According to PBE+D3(BJ), VSnS$_4$ (space group P$\bar{3}$m1) (remark: doubtful) has a DOS within ~0.2 eV of E$_F$ of 0.292 states/eV per atom and a spin polarization near the Fermi level of 90.84 %. According to DFT (PBEsol), a 2D sheet of TiSnS$_2$Se$_2$ has a DOS within ~0.2 eV of E$_F$ of 0.180 states/eV per atom. At the r2SCAN+SOC level, InAlNSb (space group P3m1) (+2% uniaxial strain along [0001], other dimensions held) shows a DOS within ~0.2 eV of E$_F$ of 0.184 states/eV per atom, an energy relative to the unstrained structure of 4.294 meV atom⁻¹ and an applied uniaxial stress (σ > 0 for tension) of 2.956 GPa. According to DFT (PBE), La$_3$Sc$_2$P$_5$ (space group C2/m) (at 6 GPa) has a DOS within ~0.2 eV of E$_F$ of 0.162 states/eV per atom. According to DFT (PBEsol), ThCr2B6 (space group Immm) (-3% uniaxial strain along [001], other dimensions held) has a DOS within ~0.2 eV of E$_F$ of 0.341 states/eV per atom, an energy relative to the unstrained structure of 15.91 meV atom⁻¹ and an applied uniaxial stress (σ > 0 for tension) of -18.92 GPa. According to DFT (PBEsol), Co$_2$Ag (space group I4/mmm) (-1.2% biaxial strain in the (001) plane) has a DOS within ~0.2 eV of E$_F$ of 0.820 states/eV per atom, a ⟨v$_F$⟩ of 3.624 10⁵ m/s, a spin polarization near the Fermi level of -58.32 %, a largest local magnetic moment (spin contribution) of 1.601 μB, an energy relative to the unstrained structure of 1.750 meV atom⁻¹ and a direction-averaged in-plane stress σ$_{ip}$ (positive for tension) of -1.728 GPa. According to DFT (PBEsol), A15 Nb$_3$Pt (+3% biaxial strain in the (111) plane, other dimensions held) has a DOS within ~0.2 eV of E$_F$ of 1.278 states/eV per atom, an energy relative to the unstrained structure of 42.31 meV atom⁻¹ and a direction-averaged in-plane stress σ$_{ip}$ (positive for tension) of 12.68 GPa. According to PW91, Ta$_2$TiC$_3$ (space group P$\bar{3}$m1) (on the lattice of Hf2TiC3) has a DOS within ~0.2 eV of E$_F$ of 0.346 states/eV per atom. According to PBEsol+SOC, Heusler LiAg$_2$Sn (space group Fm$\bar{3}$m) has a DOS within ~0.2 eV of E$_F$ of 0.233 states/eV per atom and a ⟨v$_F$⟩ of 11.93 10⁵ m/s. According to DFT-LDA, Li$_2$AgBi (space group Fm$\bar{3}$m) has a DOS within ~0.2 eV of E$_F$ of 0.297 states/eV per atom and a ⟨v$_F$⟩ of 7.832 10⁵ m/s. According to WC, CoCu$_2$ (space group I4/mmm) (+2% biaxial strain in the (110) plane) has a DOS within ~0.2 eV of E$_F$ of 0.790 states/eV per atom, a ⟨v$_F$⟩ of 3.594 10⁵ m/s, a spin polarization near the Fermi level of -59.73 % and a largest local magnetic moment (spin contribution) of 1.624 μB. At the DFT (r2SCAN) level, AlB2-type LuB$_2$ (space group P6/mmm) (-1.5% biaxial strain in the (0001) plane) shows a DOS within ~0.2 eV of E$_F$ of 0.270 states/eV per atom, a ⟨v$_F$⟩ of 7.243 10⁵ m/s, an energy relative to the unstrained structure of 8.166 meV atom⁻¹ and a direction-averaged in-plane stress σ$_{ip}$ (positive for tension) of -7.356 GPa. According to DFT (PBEsol), SnTe (space group Fm$\bar{3}$m) (on the lattice of GeTe) (remark: doubtful) has a DOS within ~0.2 eV of E$_F$ of 0.109 states/eV per atom. At the DFT (r2SCAN) level, Hf2CO2 (space group I4/mmm) (remark: doubtful) shows a DOS within ~0.2 eV of E$_F$ of 0.043 states/eV per atom. According to WC, TaS4 (space group P4/mcc) has a DOS within ~0.2 eV of E$_F$ of 0.226 states/eV per atom. According to WC, In3Te2S (space group P-3m1) (-1.5% biaxial strain in the (0001) plane) has a DOS within ~0.2 eV of E$_F$ of 0.412 states/eV per atom.